monoclinic WNiO4, (001) face, film 9.8 angstroms in thickness | SevenNet-l3i5 (machine-learned potential) | surface energy: 1.20 J/m²